DFT results

[hybrid DFT (HSE06)] Ga5PAs3Sb [R3m], (11-20) surface, 6.1 Å film (remark: doubtful: it includes the strain energy of another functional's geometry): surface formation energy = 0.66 J/m^2
[DFT (r2SCAN)] Ag3Cu2(110) slab [No. 99], 8.1 Å film: surface formation energy = 1.17 J/m^2